{"formula": "Y2VIr3", "sg": "R-3m, rhombohedral", "case": "neutral vanadium monovacancy, 24-site supercell", "xc": "HISS+SOC", "density of electronic states g(E) within roughly 0.4 eV on either side of the Fermi level [states/eV per atom]": 0.406}
{"formula": "RhCo4Al5", "sg": "P4/mmm, tetragonal", "case": "nickel at the rhodium position, 1 in every 4 substituted", "xc": "r2SCAN", "remark": "doubtful", "density of electronic states g(E) within roughly 0.4 eV on either side of the Fermi level [states/eV per atom]": 0.294, "spin polarisation of the electronic states near the Fermi level [%]": 31.02, "net spin magnetization integrated over the cell [μB]": 2.616, "largest local spin magnetic moment μ_spin [μB]": 0.778}
{"formula": "PdSnF6", "sg": "R-3", "case": "V substituting for Sn, 1 in 4", "xc": "PBEsol", "density of electronic states g(E) within roughly 0.4 eV on either side of the Fermi level [states/eV per atom]": 0.142, "spin polarisation of the electronic states near the Fermi level [%]": -67.68, "largest local spin magnetic moment μ_spin [μB]": 1.410}
{"formula": "La2SnGe2", "sg": "P4/mbm, tetragonal", "xc": "HISS", "density of electronic states g(E) within roughly 0.4 eV on either side of the Fermi level [states/eV per atom]": 0.337}
{"formula": "PtTe", "sg": "R-3m, rhombohedral", "case": "calcium at the platinum position, 12.5% Ca doping", "xc": "rVV10", "density of electronic states g(E) within roughly 0.4 eV on either side of the Fermi level [states/eV per atom]": 0.571}
{"formula": "Ca2Ir4ZnGa3", "sg": "P-4m2", "case": "neutral Ga vacancy (4-fold site), 30-atom cell", "xc": "HSE06", "density of electronic states g(E) within roughly 0.4 eV on either side of the Fermi level [states/eV per atom]": 0.408}
{"formula": "Sr4Mg3Al", "sg": "P4/mmm, tetragonal", "case": "neutral strontium-on-magnesium antisite defect (8-fold site), 32-site supercell", "xc": "r2SCAN+SOC", "density of electronic states g(E) within roughly 0.4 eV on either side of the Fermi level [states/eV per atom]": 0.761}
{"formula": "MnPt8", "sg": "I4/mmm, tetragonal", "case": "neutral platinum monovacancy (next to 2 Mn and 10 Pt), 27-site supercell", "xc": "r2SCAN", "density of electronic states g(E) within roughly 0.4 eV on either side of the Fermi level [states/eV per atom]": 1.014, "spin polarisation of the electronic states near the Fermi level [%]": 18.07, "net spin magnetization integrated over the cell [μB]": 14.14, "largest local spin magnetic moment μ_spin [μB]": 4.146}
{"formula": "Ca2Co3O8", "sg": "C2/m, monoclinic", "case": "nitrogen at the oxygen position (site 1 of 3), 1 in every 16 substituted", "xc": "HSE06", "remark": "doubtful: the cell isn't fully relaxed", "density of electronic states g(E) within roughly 0.4 eV on either side of the Fermi level [states/eV per atom]": 0.021, "spin polarisation of the electronic states near the Fermi level [%]": -99.74, "net spin magnetization integrated over the cell [μB]": 7, "largest local spin magnetic moment μ_spin [μB]": 0.990}
{"formula": "CrSi4P4", "sg": "P1, triclinic", "case": "neutral phosphorus monovacancy (site 3 of 4), 36-site supercell", "xc": "HISS", "density of electronic states g(E) within roughly 0.4 eV on either side of the Fermi level [states/eV per atom]": 0.117, "spin polarisation of the electronic states near the Fermi level [%]": -72.66, "net spin magnetization integrated over the cell [μB]": 11, "largest local spin magnetic moment μ_spin [μB]": 3.249}
{"formula": "AgCuSn", "sg": "F-43m", "case": "Pb substituting for Ag, 1 in 8", "xc": "r2SCAN", "density of electronic states g(E) within roughly 0.4 eV on either side of the Fermi level [states/eV per atom]": 0.349}
{"formula": "Ti6CuAlGa", "sg": "P-6, hexagonal", "xc": "HSE06", "density of electronic states g(E) within roughly 0.4 eV on either side of the Fermi level [states/eV per atom]": 0.716, "Hill shear modulus [GPa]": 74.30, "VRH-averaged elastic modulus E [GPa]": 188.3, "highest Gamma-point phonon wavenumber of the calculated cell [1/cm]": 377.9, "Voigt-Reuss-Hill Poisson ratio ν_VRH": 0.268, "polycrystalline longitudinal sound velocity [km s⁻¹]": 6.756}
{"formula": "Fe13Si3", "sg": "Pm-3m, cubic", "xc": "HSE06", "density of electronic states g(E) within roughly 0.4 eV on either side of the Fermi level [states/eV per atom]": 0.371, "spin polarisation of the electronic states near the Fermi level [%]": -34.66, "largest local spin magnetic moment μ_spin [μB]": 3.046}
{"formula": "BaAg6P2", "sg": "P4/mmm, tetragonal", "case": "neutral silver monovacancy (14-fold site), 36-site supercell", "xc": "r2SCAN", "remark": "doubtful", "density of electronic states g(E) within roughly 0.4 eV on either side of the Fermi level [states/eV per atom]": 0.254}
{"formula": "YAuBi2", "sg": "P4/mmm", "case": "neutral Au-on-Bi antisite, 32-atom cell", "xc": "vdW-DF-cx", "density of electronic states g(E) within roughly 0.4 eV on either side of the Fermi level [states/eV per atom]": 0.451}
{"formula": "Ba2Ir2SnSi", "sg": "P4mm", "case": "neutral Si vacancy, 24-atom cell", "xc": "vdW-DF-C09", "density of electronic states g(E) within roughly 0.4 eV on either side of the Fermi level [states/eV per atom]": 0.640}
{"formula": "Nb2C", "sg": "P-3m1, trigonal", "xc": "optB86b-vdW", "density of electronic states g(E) within roughly 0.4 eV on either side of the Fermi level [states/eV per atom]": 0.509}
{"formula": "Sc2MnPd9", "sg": "P4/mmm, tetragonal", "case": "lutetium at the scandium position, 1 in every 4 substituted", "xc": "PBEsol", "density of electronic states g(E) within roughly 0.4 eV on either side of the Fermi level [states/eV per atom]": 0.761, "spin polarisation of the electronic states near the Fermi level [%]": 6.24, "net spin magnetization integrated over the cell [μB]": 8.01, "largest local spin magnetic moment μ_spin [μB]": 3.802}
{"formula": "YNi2Zn3", "sg": "P6/mmm, hexagonal", "xc": "optB88-vdW", "density of electronic states g(E) within roughly 0.4 eV on either side of the Fermi level [states/eV per atom]": 0.593}
{"formula": "Ca2Ir2O7", "sg": "I41/amd, tetragonal", "case": "nitrogen at the oxygen position (next to 2 Ir), 1 in every 28 substituted", "xc": "HSE06", "density of electronic states g(E) within roughly 0.4 eV on either side of the Fermi level [states/eV per atom]": 0.269}
{"formula": "HfZrTiTe3Se3", "sg": "Cm, monoclinic", "xc": "r2SCAN+rVV10", "density of electronic states g(E) within roughly 0.4 eV on either side of the Fermi level [states/eV per atom]": 0.277}
{"formula": "CaNiGa6", "sg": "P4/mmm, tetragonal", "case": "zinc at the gallium position (5-fold site), 1 in every 24 substituted", "xc": "LDA", "remark": "doubtful: the average over energy may be far from the value at the Fermi level itself, and can even change the other way", "density of electronic states g(E) within roughly 0.4 eV on either side of the Fermi level [states/eV per atom]": 0.280}
{"formula": "AuCu3-type UPb3", "sg": "Pm-3m", "case": "neutral Pb-on-U antisite, 32-atom cell", "xc": "BLYP", "remark": "not the ground state", "density of electronic states g(E) within roughly 0.4 eV on either side of the Fermi level [states/eV per atom]": 1.591, "spin polarisation of the electronic states near the Fermi level [%]": 55.90, "net spin magnetization integrated over the cell [μB]": 17.71, "largest local spin magnetic moment μ_spin [μB]": 2.455}
{"formula": "Ca2Au3Zn4Al", "sg": "C222", "case": "Ag substituting for Zn (site 1 of 3), 1 in 12", "xc": "optPBE-vdW", "density of electronic states g(E) within roughly 0.4 eV on either side of the Fermi level [states/eV per atom]": 0.429}